First-principles data

Calculations on perovskite TbVO3 (space group Pnma) with r2SCAN meta-GGA yield a V/N of 11.3 Å3/atom.
Calculations on Sr2MgO2(SO4) (space group Pca21) with r2SCAN meta-GGA yield a V/N of 14.6 Å3/atom.
Calculations on CuMn2WO6 (space group P1) with r²SCAN+U+rVV10 yield a V/N of 11.2 Å3/atom.
Calculations on In4Si (space group P2/m) with r2SCAN meta-GGA yield a V/N of 25.4 Å3/atom.
With r²SCAN+rVV10, we obtain for CuAgBi (space group P-1) (spin-paired calculation) a V/N of 21.3 Å3/atom.
Calculations on PtGaTaTe5 (space group P21/m) (spin-paired calculation) with r²SCAN+rVV10 yield a V/N of 27.3 Å3/atom.
With r2SCAN meta-GGA, we obtain for NiMnTi2N4 (space group Pmmn) a V/N of 10.7 Å3/atom.
With OFR2, we obtain for Fe4Os (space group Fmmm) a V/N of 12.1 Å3/atom.